| compound | system | method | remark | result |
|---|---|---|---|---|
| a-InGaZnO$_4$ | O atom (bonded to 1 In, 1 Ga and 1 Zn; 2.83 Å from the defect) at interstitial H (charge -1; as H on metal; nearest metals Ga at 1.6 Å, Ga at 2.1 Å, Zn at 3.3 Å, In at 3.3 Å and Ga at 3.3 Å) | DFT-r2SCAN | not checked against measurements; a learned potential made the glass; usually not the lowest form at this charge; without the cell's charged background, about 0.2 eV higher per unit of positive charge; with the core hole its sign may differ | O 1s binding energy shift in the initial-state approximation, relative to the O mean in the pristine film -0.23 eV; O 1s BE shift (initial state only, same atom, defective minus pristine) 0.10 eV |
| an O vacancy in amorphous In-Ga-Zn oxide (In:Ga:Zn = 5:1:3) | 168-atom sample no. 2 | HISS | a learned potential made the glass; not checked against measurements | (+2/0) charge transition level below the conduction band minimum, between the most stable site of each charge state -0.15 eV |
| bare (110)-oriented molybdenum surface | Ta atom (in C8H24N4Ta; bonded to 4 N, and to Mo of the surface) of the adsorbed product of the step Ta(NMe2)5 → Ta(NMe2)4* + NMe2*, θ = 0.89 nm⁻² | r2SCAN ΔSCF on r2SCAN+rVV10 geometries | not checked against measurements; the product may have lower forms; less sure for a transition metal in a compound | core-level Ta 4f7/2 binding-energy shift (relative to Ta bonded to 5 N in gaseous Ta(NMe2)5, after adding the adsorbate-free surface's work function) -0.84 eV; initial-state part of the Ta 4f7/2 shift (relative to Ta bonded to 5 N in gaseous Ta(NMe2)5, after adding the adsorbate-free surface's work function) 1.69 eV; final-state (screening) part of the Ta 4f7/2 shift (relative to Ta bonded to 5 N in gaseous Ta(NMe2)5, after adding the adsorbate-free surface's work function) -2.53 eV |
| Ru at the Σ5 (310)[001] symmetric tilt grain boundary in fcc Cu | one solute atom per 0.81 nm² | DFT-r2SCAN | only its sign was checked against measurements | Rice-Wang embrittlement energy per solute atom, signed negative for embrittlers and positive for cohesion enhancers, solute at its lowest-energy site on either fracture surface 0.21 eV; change in work of separation per area, solute in the most favourable surface site on either side of the fracture 0.04 J m-2 |